With PBEsol on r2SCAN+rVV10 geometries, we obtain for Si-for-Zr substitution at the (010)-plane 180° ferroelectric domain wall in o-phase (Pca2_1) ZrO2 (same tetragonal distortion in both domains, no polar-layer offset, q = 0, defect at nonpolar parent coordinates (0, 0, 0), 54 Å² of DW per defect) (remark: not checked against measurements; the defect partly reverses its neighbours) a magnitude of the defect energy difference between the two domains of 0.000 eV. With LAK on r2SCAN geometries, we obtain for an O atom (bonded to 2 Ga and 1 Zn at 1.88 to 1.92 Å) in amorphous Ga-Zn mixed oxide with a molar Ga-to-Zn ratio of 5:1 (quenched structure 2, no defects) (remark: such values missed their lab check; a learned potential made the glass) a ¹⁷O quadrupole coupling constant (C_Q) of 3.59 MHz. Calculations on an ordered monolayer of the amine C18H39N (R-NH2 → RNH2*, R = octadecyl) on clean Cu2O(111) surface (surface density 4.84 molecules per nm², 3 in each cell) with BEEF-vdW on rev-vdW-DF2 geometries (remark: not checked against measurements; a non-stoichiometric surface may be more stable; not every molecule is bonded to the surface; includes a rearrangement of the surface) yield a grafting energy per molecule from the vapour onto the ungrafted surface (favourable when negative) of -2.16 eV. With LC-ωPBE-D3(BJ)/SMD//B3LYP-D4, we obtain for the aqueous cleavage of the Ge-H bond of GeF3-H by HF (3 further explicit waters, etchant at 1 mol/L, associative path) (remark: this method missed its lab check; ωB97M-V's barriers for Ge and SiGe are far above those from measured etch rates) a Gibbs free energy barrier at 25 °C (largest rise from the reactants or any preceding minimum) of 88.4 kJ mol⁻¹ and a log10(k_Eyring/s⁻¹) per bond at 25 °C with 1 mol/L etchant of -2.7. Calculations on an In atom (neighbours O at 2.12, 2.13, 2.16, 2.35 and 2.48 Å; H at 1.88 Å; nearest metal Ga at 3.08 Å; 1.88 Å from the defect) at interstitial H (charge -1; as H on metal; nearest metals In at 1.9 Å, Ga at 2.0 Å, Zn at 2.6 Å, Ga at 3.1 Å and Zn at 3.4 Å) in amorphous InGaZnO4 with HSE06 on r2SCAN geometries (remark: such values missed their lab check, which had only other elements; a learned potential made the glass; usually not the lowest form at this charge) yield a nuclear quadrupole interaction constant C_Q(¹¹⁵In) of -126 MHz and an EFG asymmetry parameter η of 0.46. With a collision-limit estimate on ωB97M(2)//PBE0-D3(BJ), we obtain for the gas-phase reaction ZrCl3(NiPr2) → ZrCl3 + NiPr2 (remark: not checked against measurements) a common logarithm of an upper bound on the high-pressure-limit rate constant in s⁻¹ at 200 °C of -23.1, a common logarithm of an upper bound on the high-pressure-limit rate constant in s⁻¹ at 300 °C of -15.6 and a common logarithm of an upper bound on the high-pressure-limit rate constant in s⁻¹ at 400 °C of -10.3. With PBEsol on r2SCAN geometries, we obtain for the point defect W_Nb in NbN (P-6m2) (remark: not checked against measurements) a dissolution energy of W with elemental bulk W and Nb as reference states of 1.38 eV. Calculations on gaseous [(InBr3)2]⁺ (doublet, rearranged, cation of: indium tribromide dimer) with ωB97X-D3(BJ) yield a minimum Hirshfeld charge on a single In atom of 0.48 e, a Hirshfeld charge of the most positive indium atom of 0.54 e, a minimum Hirshfeld charge on a single Br atom of -0.07 e, a Hirshfeld charge of the most positive bromine atom of 0.05 e, a lowest Hirshfeld spin population on a single In atom of 0.00 and a highest Hirshfeld-partitioned spin population at a single In center of 0.01.